r²SCAN run on Ti6SiSb2 (P-62m) finished: nearest-neighbour Ti–Si distance = 2.50 Å, nearest-neighbour Ti–Sb distance = 2.76 Å
r²SCAN run on NiPd4Pt2 (No. 65) finished: nearest-neighbour Ni–Pd distance = 2.57 Å, minimum Pt–Pt interatomic distance = 2.65 Å, minimum Pd–Pd interatomic distance = 2.73 Å
r²SCAN+rVV10 run on CH3NH3AsO2·H2O (No. 4) finished: nearest-neighbour H–O distance = 0.99 Å, nearest-neighbour H–N distance = 1.03 Å, nearest-neighbour C–H distance = 1.09 Å, nearest-neighbour As–O distance = 1.71 Å
r²SCAN run on ordered Sc3SiTe0.5Se1.5 (No. 12) finished: nearest-neighbour Sc–Si distance = 2.64 Å, nearest-neighbour Sc–Se distance = 2.68 Å, nearest-neighbour Sc–Te distance = 2.89 Å
r²SCAN+rVV10 run on MnNa2Te6Ti2 (No. 12) finished: nearest-neighbour Ti–Te distance = 2.77 Å, nearest-neighbour Mn–Te distance = 2.81 Å, nearest-neighbour Na–Te distance = 3.15 Å
r²SCAN+rVV10 run on BaGeSe2 (No. 26) finished: nearest-neighbour Ge–Se distance = 2.40 Å, nearest-neighbour Ba–Se distance = 3.22 Å
r²SCAN run on CuGa2In (No. 63) finished: nearest-neighbour Cu–Ga distance = 2.56 Å, nearest-neighbour Cu–In distance = 2.65 Å
r²SCAN run on Nb2V4Co3C3 (C2/c) finished: nearest-neighbour V–C distance = 1.97 Å, nearest-neighbour Nb–C distance = 2.23 Å, nearest-neighbour V–Co distance = 2.49 Å
r²SCAN+U run on Mn3Cr(PO4)6 (R3) finished: nearest-neighbour P–O distance = 1.51 Å, nearest-neighbour Cr–O distance = 1.80 Å, nearest-neighbour Mn–O distance = 1.86 Å
r²SCAN run on Y5Ge6 (Cmmm) finished: minimum Ge–Ge interatomic distance = 2.43 Å, nearest-neighbour Y–Ge distance = 2.89 Å
r²SCAN+rVV10 run on AuGaTe2 (P1) finished: nearest-neighbour Au–Ga distance = 2.51 Å, nearest-neighbour Ga–Te distance = 2.58 Å
r²SCAN run on CaGa6Ni6 (No. 71) finished: nearest-neighbour Ni–Ga distance = 2.46 Å, minimum Ni–Ni interatomic distance = 2.48 Å, nearest-neighbour Ca–Ga distance = 2.79 Å
r²SCAN+rVV10 run on BiNi2Te2 (No. 194) finished: nearest-neighbour Ni–Te distance = 2.56 Å, nearest-neighbour Bi–Ni distance = 2.69 Å
r²SCAN run on Sr3Au4Sn2 (C2/m) finished: nearest-neighbour Au–Sn distance = 2.76 Å, nearest-neighbour Sr–Au distance = 3.20 Å
r²SCAN run on C2HfNb3Sn2 (No. 156) finished: nearest-neighbour Nb–C distance = 2.20 Å, nearest-neighbour Hf–C distance = 2.25 Å, nearest-neighbour Nb–Sn distance = 2.98 Å
r²SCAN run on B2O6Rb2Th (No. 166) finished: nearest-neighbour B–O distance = 1.38 Å, nearest-neighbour Th–O distance = 2.31 Å, nearest-neighbour Rb–O distance = 2.98 Å